DFT results

FrCsPtH2 (space group P4/mmm) (2 + 2 superlattice) was studied in PET-MAD-S 1.6+D3(BJ) (machine-learned potential), where its volume per atom equals 26.5 Å^3/atom.
FrZnAs (space group P-6m2) was studied in HSE12s, where its Hill-averaged shear modulus G$_{H}$ equals 20.52 GPa, its VRH Young's modulus equals 50.49 GPa, its stiffness matrix element C11 equals 81.62 GPa, its stiffness matrix element C12 equals 24.08 GPa, its stiffness matrix element C13 equals 7.29 GPa and its stiffness matrix element C33 equals 52.05 GPa.
tetragonal Cu$_{2}$CdGeSe$_{2}$S$_{2}$ (space group P$\bar{4}$2m, No. 111) (m/n superlattice, m = 2, n = 2) was studied in HLE17, where its calculated band gap E$_{g}$ equals 0.82 eV.
tetragonal Ag$_{2}$AlFeS$_{4}$ (space group I$\bar{4}$, No. 82) was studied in DFT-PBEsol, where its enthalpy of formation equals -0.45 eV per atom.
Within SCAN+rVV10, hexagonal Hf$_{3}$Zr$_{3}$FeSe$_{2}$ (space group P$\bar{6}$2m, No. 189) (m/n superlattice, m = 1, n = 1) is found to have a volume per atom of 18.6 Å^3/atom.
YLu (space group P-6m2) (3 + 3 superlattice) was studied in DFT-r2SCAN, where its near-Fermi-level density of states (DOS, window half-width ≈ 0.4 eV) equals 1.558 states/eV per atom.
Within optPBE-vdW, trigonal Bi$_{2}$Se$_{2}$ICl (space group P3m1, No. 156) (m/n superlattice, m = 1, n = 1) is found to have a Hill-averaged shear modulus G$_{H}$ of 10.42 GPa, a VRH Young's modulus of 26.54 GPa, a maximum zone-centre phonon frequency ω$_{max}$ of the modelled cell of 187.4 cm-1 and a Voigt-Reuss-Hill Poisson ratio ν$_{VRH}$ of 0.274.
Within DFT-HSE06, CaMg2S3 (space group P-3m1) is found to have an average electron effective mass of 0.45 mₑ.